DFT results

Q: What does HSE06 give for LaMg4Cu (space group P-62m) (r2SCAN structure)?
A: The ballistic conductance per area (across the (0001) plane) is 0.594 ×10¹⁵ S/m², the ballistic conductance per area (across the (10-10) plane) is 0.248 ×10¹⁵ S/m², the ballistic conductance per area (across the (11-20) plane) is 0.251 ×10¹⁵ S/m² and the ballistic conductance per area (across the (10-11) plane) is 0.551 ×10¹⁵ S/m².

Q: What does HSE06 give for Ti2ReB2 (space group P4/mbm) (r2SCAN structure)?
A: The ballistic conductance per area (across the (001) plane) is 0.567 ×10¹⁵ S/m², the ballistic conductance per area (across the (100) plane) is 0.306 ×10¹⁵ S/m², the ballistic conductance per area (across the (110) plane) is 0.289 ×10¹⁵ S/m², the ballistic conductance per area (across the (101) plane) is 0.507 ×10¹⁵ S/m² and the ballistic conductance per area (across the (111) plane) is 0.465 ×10¹⁵ S/m².

Task: estimate the r2SCAN + SOC result for orthorhombic YNiGa₄ (space group Cmcm) (r2SCAN structure, axes a < c < b).
Answer: ballistic conductance per area (across the (111) plane) 0.513 ×10¹⁵ S/m²

Q: What does LAK give for Sr2Pd (space group Pnma) (r2SCAN structure, axes b < a < c)?
A: The ballistic conductance per area (across the (001) plane) is 0.197 ×10¹⁵ S/m², the ballistic conductance per area (across the (100) plane) is 0.175 ×10¹⁵ S/m², the ballistic conductance per area (across the (010) plane) is 0.155 ×10¹⁵ S/m², the ballistic conductance per area (across the (110) plane) is 0.165 ×10¹⁵ S/m², the ballistic conductance per area (across the (101) plane) is 0.187 ×10¹⁵ S/m² and the ballistic conductance per area (across the (011) plane) is 0.168 ×10¹⁵ S/m².

Q: What does r2SCAN + SOC give for tetragonal tin monophosphide (remark: not checked against measurements)?
A: The ballistic conductance per area (across the (001) plane) is 0.219 ×10¹⁵ S/m², the ballistic conductance per area (across the (100) plane) is 0.775 ×10¹⁵ S/m², the ballistic conductance per area (across the (110) plane) is 0.671 ×10¹⁵ S/m², the ballistic conductance per area (across the (101) plane) is 0.660 ×10¹⁵ S/m², the ballistic conductance per area (across the (111) plane) is 0.626 ×10¹⁵ S/m² and the ballistic conductance per area (mean over all planes) is 0.593 ×10¹⁵ S/m².

Task: estimate the r2SCAN + SOC result for tetragonal ZrCd (space group P4/nmm) (r2SCAN structure).
Answer: ballistic conductance per area (across the (001) plane) 0.363 ×10¹⁵ S/m², ballistic conductance per area (across the (100) plane) 0.593 ×10¹⁵ S/m², ballistic conductance per area (across the (110) plane) 0.630 ×10¹⁵ S/m², ballistic conductance per area (across the (101) plane) 0.584 ×10¹⁵ S/m² and ballistic conductance per area (across the (111) plane) 0.626 ×10¹⁵ S/m²

Q: What does r²SCAN give for Ca3Al2Si2 (space group Immm) (r2SCAN structure, axes a < b < c)?
A: The ballistic conductance per area (across the (001) plane) is 0.0628 ×10¹⁵ S/m², the ballistic conductance per area (across the (100) plane) is 0.267 ×10¹⁵ S/m², the ballistic conductance per area (across the (010) plane) is 0.216 ×10¹⁵ S/m², the ballistic conductance per area (across the (110) plane) is 0.257 ×10¹⁵ S/m², the ballistic conductance per area (across the (101) plane) is 0.261 ×10¹⁵ S/m² and the ballistic conductance per area (across the (011) plane) is 0.212 ×10¹⁵ S/m².

Q: What does r²SCAN give for orthorhombic TiRuGe (space group Ima2) (r2SCAN structure, axes c < a < b)?
A: The ballistic conductance per area (across the (111) plane) is 0.193 ×10¹⁵ S/m².

Q: What does LAK give for cementite-type Pd₃P (r2SCAN structure, axes c < a < b)?
A: The ballistic conductance per area (across the (001) plane) is 0.439 ×10¹⁵ S/m², the ballistic conductance per area (across the (100) plane) is 0.435 ×10¹⁵ S/m², the ballistic conductance per area (across the (010) plane) is 0.376 ×10¹⁵ S/m², the ballistic conductance per area (across the (110) plane) is 0.433 ×10¹⁵ S/m², the ballistic conductance per area (across the (101) plane) is 0.427 ×10¹⁵ S/m² and the ballistic conductance per area (across the (011) plane) is 0.418 ×10¹⁵ S/m².

Task: estimate the HSE06 result for filled skutterudite LaOs₄P₁₂ (space group Im3̄) (r2SCAN structure).
Answer: ballistic conductance per area (across the (001) plane) 0.161 ×10¹⁵ S/m², ballistic conductance per area (across the (110) plane) 0.168 ×10¹⁵ S/m² and ballistic conductance per area (across the (111) plane) 0.172 ×10¹⁵ S/m²

Q: What does r2SCAN + SOC give for Mo₂GaC MAX phase (r2SCAN structure)?
A: The ballistic conductance per area (across the (0001) plane) is 0.518 ×10¹⁵ S/m², the ballistic conductance per area (across the (10-10) plane) is 0.898 ×10¹⁵ S/m², the ballistic conductance per area (across the (11-20) plane) is 0.900 ×10¹⁵ S/m² and the ballistic conductance per area (across the (10-11) plane) is 0.889 ×10¹⁵ S/m².

Q: What does r2SCAN + SOC give for orthorhombic Ga (gallium) (space group Cmcm) (remark: not checked against measurements; the lattice has imaginary phonons at 295 K in one or more functionals)?
A: The ballistic conductance per area (across the (001) plane) is 1.22 ×10¹⁵ S/m², the ballistic conductance per area (across the (100) plane) is 0.896 ×10¹⁵ S/m², the ballistic conductance per area (across the (010) plane) is 0.975 ×10¹⁵ S/m², the ballistic conductance per area (across the (110) plane) is 0.914 ×10¹⁵ S/m², the ballistic conductance per area (across the (101) plane) is 1.09 ×10¹⁵ S/m² and the ballistic conductance per area (across the (011) plane) is 1.16 ×10¹⁵ S/m².

Task: estimate the PBEsol result for BaRh2Ge2 (space group I4/mmm) (r2SCAN structure).
Answer: ballistic conductance per area (across the (001) plane) 0.278 ×10¹⁵ S/m², ballistic conductance per area (across the (100) plane) 0.210 ×10¹⁵ S/m², ballistic conductance per area (across the (110) plane) 0.215 ×10¹⁵ S/m², ballistic conductance per area (across the (101) plane) 0.235 ×10¹⁵ S/m² and ballistic conductance per area (across the (111) plane) 0.225 ×10¹⁵ S/m²

Task: estimate the r²SCAN result for orthorhombic K₃Hg₁₁ (space group Immm) (r2SCAN structure, axes a < b < c).
Answer: ballistic conductance per area (across the (001) plane) 0.241 ×10¹⁵ S/m², ballistic conductance per area (across the (100) plane) 0.268 ×10¹⁵ S/m², ballistic conductance per area (across the (010) plane) 0.231 ×10¹⁵ S/m², ballistic conductance per area (across the (110) plane) 0.263 ×10¹⁵ S/m², ballistic conductance per area (across the (101) plane) 0.272 ×10¹⁵ S/m² and ballistic conductance per area (across the (011) plane) 0.242 ×10¹⁵ S/m²

Task: estimate the PBEsol result for hexagonal LuRh₃B₂ (space group P6/mmm) (remark: not checked against measurements).
Answer: ballistic conductance per area (across the (0001) plane) 0.995 ×10¹⁵ S/m², ballistic conductance per area (across the (10-10) plane) 0.318 ×10¹⁵ S/m², ballistic conductance per area (across the (11-20) plane) 0.322 ×10¹⁵ S/m², ballistic conductance per area (across the (10-11) plane) 0.848 ×10¹⁵ S/m² and ballistic conductance per area (mean over all planes) 0.601 ×10¹⁵ S/m²

Task: estimate the LAK result for delta-yttrium dihydride (space group Fm3̄m) (r2SCAN structure).
Answer: ballistic conductance per area (across the (001) plane) 0.457 ×10¹⁵ S/m², ballistic conductance per area (across the (110) plane) 0.494 ×10¹⁵ S/m² and ballistic conductance per area (across the (111) plane) 0.524 ×10¹⁵ S/m²